Compound  Space group  Case  Method  Remark  Result
TaLaN2O  Pmc2_1, No. 26  (110) slab, d_slab = 9.9 Å  HISS  -  electron affinity 3.21 eV
Ni3Cu7  C2/m  (010) surface, 3.5 Å film  LDA  -  work function 5.22 eV
Ir3Nb  P6_3/mmc, No. 194  (0001) slab, d_slab = 8.9 Å  HSEsol  -  theoretical band gap 0.00 eV
Pt2GeBi  Pbcm, No. 57  -  PET-MAD-S 1.6 (machine-learned potential)  -  formation energy -0.35 eV per atom
PtCuCaGe2  I-4m2, No. 119  neutral Ge vacancy, 25 atoms per supercell  HSE  -  density of states within about 0.4 eV of the Fermi level 0.332 states/eV per atom
Mn2Ga3  P4/m  (110) surface, 8.5 Å film  HISS  -  largest spin moment on one atom 4.462 μB
La2Ir3RhGe4  P-4m2  neutral H interstitial, 30-atom cell, from the pure elements  rev-vdW-DF2  doubtful: it includes the strain energy of another functional's geometry  formation energy 0.41 eV
Sn4Au4Cu3Ag  C2/m, No. 12  -  MACE-MPA-0 (machine-learned potential)  -  bulk modulus 75 GPa
ZrFeCo2  C2/m  neutral Zr vacancy (20-fold site), 36-atom cell, from the pure elements  MACE-MPA-0 (machine-learned potential)  -  formation energy 3.52 eV
RuTiGe  Pnma, No. 62  neutral Ru vacancy, 24-atom simulation cell, with respect to the elemental phases  GGA-PBEsol  -  formation energy 1.52 eV
Mg2ZnNb3  P4/mmm, No. 123  -  GGA-PBEsol  -  density of states within about 0.4 eV of the Fermi level 0.711 states/eV per atom
wurtzite-stannite Cu2MgSiSe4  -  Pt at the Si position, 1/4 substitution  HSE  -  lattice constant a 7.985 Å; lattice constant b 6.752 Å; lattice constant c 6.587 Å; mean distance from the doped site to its 4 nearest neighbours 2.424 Å; change in volume per atom -0.506 %
Zn3CdSe4  Amm2, No. 38  Br at the Se position (next to 2 Cd and 2 Zn), 1/16 substitution  r²SCAN  -  substitution energy 1.28 eV
Pd2Co  C2/m, No. 12  (001) slab, d_slab = 11.9 Å  GGA-PBEsol  -  density of states within about 0.2 eV of the Fermi level 1.014 states/eV per atom; spin polarisation near the Fermi level -71.02 %; largest spin moment on one atom 2.065 μB
Ti2VAu  P42/mmc  Mn substituting for Ti, 1 in 16  r²SCAN  doubtful: the cells may be in different spin or electronic states, so their differences needn't come from the stated change  substitution energy 0.08 eV
AlAu2  I4_1/amd, No. 141  -  v2-sregTM  -  density of states within about 0.2 eV of the Fermi level 0.308 states/eV per atom
alpha-Al2O3  R-3c  Pt substituting for Al, 1 in 16  mBJ  -  net spin moment of the cell 1 μB; largest spin moment on one atom 0.618 μB
NiMn3  P6_3/mmc, No. 194  (0001) slab, d_slab = 3.9 Å  GGA-PBEsol  -  surface energy 3.12 J/m²
GaNbF6  Fm-3m, No. 225  -  GGA-PBEsol  -  static dielectric constant 11.1
Si2CN4  Pc  Fe substituting for Si, 1 in 8  HSE  -  theoretical widest gap near the Fermi level 2.443 eV; theoretical gap between filled and empty levels 0.668 eV; net spin moment of the cell 4 μB; largest spin moment on one atom 3.965 μB
Al8P7As  Amm2  neutral As interstitial, 32-atom cell, from the pure elements  HSE  doubtful: it includes the strain energy of another functional's geometry  formation energy 4.15 eV
Co6Ga5Al  Cmmm  (010) surface, 18.1 Å film  r²SCAN  -  theoretical band gap 0.00 eV
Au3BaSi  R3m, No. 160  -  PET-OMAD-S (machine-learned potential)  -  lowest optical phonon at the zone centre (negative if imaginary) 30.54 cm⁻¹
WPt2  Immm  (010) surface, 3.9 Å film  HSE  -  work function 5.38 eV
Sn2Pt4YCa  P-6m2, No. 187  Ag at the Pt position (next to 3 Ca, 4 Pt, 3 Sn and 1 Y), 1/16 substitution  PET-OMAD-S (machine-learned potential)  -  substitution energy 0.87 eV
Ni4Mg3P4  C2/m, No. 12  neutral Ni-on-Mg antisite defect (6-fold site), 33 atoms per supercell  r²SCAN  -  density of states within about 0.4 eV of the Fermi level 0.411 states/eV per atom
Fe3B2  P4/mbm  (101) surface, 5.0 Å film  HSE  -  net magnetic moment 1.58 μB per atom
AlYCO  R-3m, No. 166  (11-20) slab, d_slab = 5.2 Å  r²SCAN  -  theoretical smallest direct gap 0.566 eV
Sn2InSe4  I-42d, No. 122  (110) slab, d_slab = 3.5 Å  GGA-PBEsol  doubtful  work function 4.98 eV
β-Mg2SiO4  -  As at the Si position, 1/4 substitution  HSE  doubtful: two programs disagree under PBEsol  substitution energy 6.51 eV
In4ZnCa  -  (110)-cut slab, thickness: approx. 13 Å, indexing: ordered cell, substitution: Mg for outermost Ca  HISS  -  theoretical band gap 0.00 eV
Zn3Cd3S4Se2  C2, No. 5  (100) slab, d_slab = 12.1 Å  r²SCAN  -  surface energy 0.41 J/m²